DFT results

We ran SOGGA on O$_{i}$[0] in Sn$_{3}$BiTe$_{4}$ [R-3m] (pure-element reservoirs, 32-atom supercell) (remark: doubtful: it includes the strain energy of another functional's geometry) and found that its formation energy is -1.73 eV.
We ran hybrid DFT (HSE06) on Zr$_{Ta}$[0] in Zr$_{3}$TaN$_{4}$ [R-3m] (pure-element reservoirs, 32-atom supercell) (remark: doubtful: it includes the strain energy of another functional's geometry) and found that its formation energy is -1.83 eV.
We ran MS-B86bl on Rh$_{Mg}$[0] in Mg$_{2}$RhGa [P6$_{3}$/mmc] (pure-element reservoirs, 32-atom supercell) (remark: doubtful: it includes the strain energy of another functional's geometry) and found that its formation energy is -0.56 eV.
When V$_{Se}$[0] (site 2 of 3) in ordered ZnS$_{0.25}$Se$_{0.75}$ [P3m1] (pure-element reservoirs, 32-atom supercell) is calculated with r2SCAN+D3(BJ), the formation energy is 3.95 eV.
When Zn$_{Ni}$[0] in ZnNi$_{2}$Se$_{4}$ [I4$_{1}$/amd] (pure-element reservoirs, 28-atom supercell) is calculated with PET-OMat-S (machine-learned potential), the formation energy is -0.11 eV.
When Mg$_{Al}$[0] in Mg$_{2}$IrAl$_{3}$ [R-3m] (pure-element reservoirs, 24-atom supercell) is calculated with MS-PBEl (remark: doubtful: it includes the strain energy of another functional's geometry), the formation energy is 0.55 eV.
We ran DFT (r2SCAN) on a neutral Br vacancy (site 1 of 2) in WTlOBr4 [C2/m] (28-atom cell, from the pure elements) (remark: doubtful: it includes the strain energy of another functional's geometry) and found that its formation energy is 2.34 eV.
We ran DFT (PBEsol) on V$_{Sr}$[0] in Sr$_{2}$TlSbO$_{6}$ [R-3] (pure-element reservoirs, 30-atom supercell) and found that its formation energy is 9.38 eV.
When V$_{As}$[0] in ordered GaP$_{0.25}$As$_{0.5}$Sb$_{0.25}$ [Amm2] (pure-element reservoirs, 32-atom supercell) is calculated with hybrid DFT (HSE06) (remark: doubtful: it includes the strain energy of another functional's geometry), the formation energy is 2.94 eV.
When a neutral Mo vacancy (site 2 of 2) in ZnMoO4 [C2/m] (24-atom cell, from the pure elements) is calculated with hybrid DFT (HSE06), the formation energy is 10.70 eV.
When a neutral Ag-on-Pt antisite (site 3 of 5) in Pt12AgZn3 [P4/mmm] (32-atom cell, from the pure elements) is calculated with DFT (PBEsol), the formation energy is 0.49 eV.
We ran DFT (LDA) on V$_{O}$[0] (site 2 of 4) in WRuIr$_{2}$O$_{8}$ [Cmm2] (pure-element reservoirs, 24-atom supercell) and found that its formation energy is 4.31 eV.
When a neutral Zr vacancy (site 3 of 3) in Zr5Cu3 [P4/mmm] (32-atom cell, Cu-rich) is calculated with hybrid DFT (HSE06) (remark: doubtful: it includes the strain energy of another functional's geometry), the formation energy is 3.16 eV.
When V$_{Se}$[0] (site 2 of 4) in TiPt$_{3}$Se$_{8}$ [P-3m1] (pure-element reservoirs, 36-atom supercell) is calculated with DFT (r2SCAN) (remark: doubtful: it includes the strain energy of another functional's geometry), the formation energy is 1.72 eV.
When V$_{Ge}$[0] in Si$_{4}$C$_{3}$Ge [Pmn2$_{1}$] (pure-element reservoirs, 32-atom supercell) is calculated with OFR2 (remark: doubtful: it includes the strain energy of another functional's geometry), the formation energy is 0.39 eV.
When V$_{Sc}$[0] in ScRhNi$_{4}$ [F-43m] (pure-element reservoirs, 24-atom supercell) is calculated with DFT (LDA) (remark: doubtful: it includes the strain energy of another functional's geometry), the formation energy is 5.69 eV.
When a neutral Mg vacancy (next to 3 Hf, 3 Mg and 8 Pt) in Mg2HfPt3 [P-3m1] (36-atom cell, from the pure elements) is calculated with r2SCAN+SOC (remark: doubtful: it includes the strain energy of another functional's geometry), the formation energy is 2.48 eV.
We ran hybrid DFT (HSE06) on a neutral Ba vacancy in Ba2Au4GaGe3 [P-4m2] (30-atom cell, from the pure elements) (remark: doubtful: it includes the strain energy of another functional's geometry) and found that its formation energy is 3.79 eV.
We ran OFR2 on As$_{Sb}$[0] (site 2 of 3) in InGa$_{5}$AsSb$_{5}$ [P2] (pure-element reservoirs, 24-atom supercell) (remark: doubtful: it includes the strain energy of another functional's geometry) and found that its formation energy is -0.12 eV.
When Ti$_{Zr}$[0] (site 3 of 3) in ordered Zr$_{0.625}$Ti$_{0.375}$N [P2/m] (pure-element reservoirs, 32-atom supercell) is calculated with MACE-MPA-0 (machine-learned potential), the formation energy is 0.14 eV.
We ran DFT (r2SCAN) on a neutral Ga interstitial in Ba2AgGa4Ge3 [P-4m2] (30-atom cell, from the pure elements) and found that its formation energy is 1.41 eV.
We ran MS-B86bl on a neutral N interstitial in Ba3Ge2Te6 [I4/mmm] (33-atom cell, from the pure elements) (remark: doubtful: it includes the strain energy of another functional's geometry) and found that its formation energy is 2.02 eV.
We ran hybrid DFT (HSE06) on V$_{Ir}$[0] (10-fold site) in TiIrGe [P-62c] (pure-element reservoirs, 36-atom supercell) (remark: doubtful: it includes the strain energy of another functional's geometry) and found that its formation energy is 3.18 eV.
We ran DFT (r2SCAN) on a neutral Sn vacancy (next to 3 Ge and 1 Sn) in Sn2GeSi [P-6m2] (32-atom cell, from the pure elements) and found that its formation energy is 2.74 eV.
When V$_{B}$[0] (8-fold site) in ScRh$_{3}$B$_{4}$ [P6$_{3}$/m] (pure-element reservoirs, 32-atom supercell) is calculated with DFT (PBEsol), the formation energy is 1.82 eV.
We ran DFT (r2SCAN) on V$_{Se}$[0] (next to 3 Cu and 1 Ti) in TiCu$_{6}$GeSe$_{8}$ [I-4m2] (pure-element reservoirs, 32-atom supercell) (remark: doubtful: it includes the strain energy of another functional's geometry) and found that its formation energy is 2.50 eV.
When V$_{Sb}$[0] in Al$_{3}$PAsSb [C222$_{1}$] (pure-element reservoirs, 24-atom supercell) is calculated with hybrid DFT (HSE06) (remark: doubtful: it includes the strain energy of another functional's geometry), the formation energy is 3.74 eV.
We ran DFT (LDA) on As$_{Sb}$[0] (site 2 of 5) in Ga$_{5}$Al$_{2}$As$_{2}$Sb$_{5}$ [P1] (pure-element reservoirs, 28-atom supercell) (remark: doubtful: it includes the strain energy of another functional's geometry) and found that its formation energy is -0.18 eV.
When a neutral Sc vacancy in Sc4BiSb2 [I-42d] (28-atom cell, from the pure elements) is calculated with DFT (r2SCAN), the formation energy is 1.00 eV.
We ran DFT (r2SCAN) on V$_{N}$[0] (site 2 of 4) in ordered YSc$_{0.75}$In$_{0.25}$N$_{2}$ [P2/m] (pure-element reservoirs, 32-atom supercell) and found that its formation energy is 4.09 eV.
We ran PBEsol+D3(BJ) on a neutral Ar interstitial in KAuHgS2 [P-1] (30-atom cell, from the pure elements) (remark: doubtful: it includes the strain energy of another functional's geometry) and found that its formation energy is 1.11 eV.
We ran r2SCAN+SOC on a neutral N interstitial in Zr3Rh2AuAl3 [P-62m] (27-atom cell, from the pure elements) (remark: doubtful: it includes the strain energy of another functional's geometry) and found that its formation energy is -0.91 eV.